amorphous Ga-Zn oxide (Ga:Zn = 1:1), Ga atom (bonded to 4 O; 3.43 Å from the defect) at interstitial H (charge -1; as a hydroxyl; nearest metals Zn at 2.2 Å, Zn at 2.3 Å, Zn at 2.4 Å, Zn at 2.5 Å and Zn at 2.8 Å)
functional: r2SCAN meta-GGA
remark: not checked against measurements; a learned potential made the glass; metals trap two of the electrons; includes a lasting rearrangement of the glass; without the cell's charged background, about 0.2 eV higher per unit of positive charge; with the core hole its sign may differ
Ga 1s BE shift (initial state only) vs. mean Ga BE of the defect-free film: -0.30 eV
initial-state ΔBE(Ga 1s) vs. the same atom without the defect: -0.17 eV

amorphous Ga-Zn-O with Ga:Zn = 5:1, Ga atom (bonded to 5 O; 3.22 Å from the defect) at an O vacancy holding one H (charge +1; as H on metal; the missing O was bonded to 2 Ga and 1 Zn; nearest metals Ga at 1.7 Å, Zn at 2.0 Å, Ga at 2.5 Å, Ga at 2.8 Å and Ga at 3.2 Å)
functional: r2SCAN meta-GGA
remark: not checked against measurements; a learned potential made the glass; without the cell's charged background, about 0.2 eV higher per unit of positive charge; with the core hole its sign may differ
Ga 1s BE shift (initial state only) vs. mean Ga BE of the defect-free film: -0.24 eV
initial-state ΔBE(Ga 1s) vs. the same atom without the defect: 0.06 eV

amorphous In-Ga-O with In:Ga = 1:2, Ga atom (bonded to 5 O; to 6 O without the defect; 2.33 Å from the defect) at an O vacancy holding two H (charge +2; as one H on metal and a hydroxyl; the missing O was bonded to 3 Ga; nearest metals Ga at 2.0 Å, Ga at 2.1 Å, Ga at 2.3 Å, Ga at 2.8 Å and Ga at 3.1 Å)
functional: r2SCAN meta-GGA
remark: not checked against measurements; a learned potential made the glass; without the cell's charged background, about 0.2 eV higher per unit of positive charge; with the core hole its sign may differ
Ga 1s BE shift (initial state only) vs. mean Ga BE of the defect-free film: 0.21 eV
initial-state ΔBE(Ga 1s) vs. the same atom without the defect: 0.15 eV

amorphous In-Ga-Zn oxide (In:Ga:Zn = 1:2:1), Ga atom (with a share of the trapped electrons; neighbours O at 1.89, 1.93 and 1.98 Å; nearest metal In at 2.60 Å; 2.78 Å from the defect) at interstitial H (charge -1; as a hydroxyl; nearest metals Zn at 2.3 Å, Zn at 2.4 Å, Zn at 2.6 Å, Ga at 2.8 Å and Ga at 3.5 Å)
functional: r2SCAN meta-GGA
remark: not checked against measurements; a learned potential made the glass; metals trap two of the electrons, and in HSE06 such forms are almost never as stable as charge +1; includes a lasting rearrangement of the glass; without the cell's charged background, about 0.2 eV higher per unit of positive charge; with the core hole its sign may differ
Ga 1s BE shift (initial state only) vs. mean Ga BE of the defect-free film: 0.43 eV
initial-state ΔBE(Ga 1s) vs. the same atom without the defect: 0.02 eV

amorphous In-Ga-O with In:Ga = 1:5, Ga atom (with a share of the trapped electrons; neighbours O at 1.93, 1.97 and 2.00 Å; nearest metal Ga at 3.08 Å; 2.16 Å from the defect) at interstitial H (charge -1; as a hydroxyl; nearest metals Ga at 2.2 Å, Ga at 2.3 Å, In at 2.7 Å, Ga at 3.3 Å and Ga at 3.6 Å)
functional: r2SCAN meta-GGA
remark: not checked against measurements; a learned potential made the glass; the structure isn't a minimum in HSE06; it may ionize in a larger cell; metals trap two of the electrons, and in HSE06 such forms are almost never as stable as charge +1; without the cell's charged background, about 0.2 eV higher per unit of positive charge; with the core hole its sign may differ
Ga 1s BE shift (initial state only) vs. mean Ga BE of the defect-free film: -0.73 eV
initial-state ΔBE(Ga 1s) vs. the same atom without the defect: -0.28 eV

amorphous In-Ga-O with In:Ga = 1:1, Ga atom (bonded to 5 O; 3.74 Å from the defect) at an O vacancy (charge +2; the missing O was bonded to 3 Ga; nearest metals Ga at 2.0 Å, Ga at 2.2 Å, Ga at 2.3 Å, Ga at 3.2 Å and In at 3.5 Å)
functional: r2SCAN meta-GGA
remark: not checked against measurements; a learned potential made the glass; without the cell's charged background, about 0.2 eV higher per unit of positive charge; with the core hole its sign may differ
Ga 1s BE shift (initial state only) vs. mean Ga BE of the defect-free film: -0.20 eV
initial-state ΔBE(Ga 1s) vs. the same atom without the defect: 0.04 eV

amorphous Ga-Zn oxide (Ga:Zn = 2:1), Ga atom (bonded to 4 O; 3.94 Å from the defect) at an O vacancy (charge 0; the missing O was bonded to 2 Ga and 1 Zn; nearest metals Zn at 1.3 Å, Ga at 1.6 Å, Ga at 2.8 Å, Ga at 3.2 Å and Ga at 3.5 Å)
functional: r2SCAN meta-GGA
remark: not checked against measurements; a learned potential made the glass; includes a lasting rearrangement of the glass; with the core hole its sign may differ
Ga 1s BE shift (initial state only) vs. mean Ga BE of the defect-free film: 0.12 eV
initial-state ΔBE(Ga 1s) vs. the same atom without the defect: -0.03 eV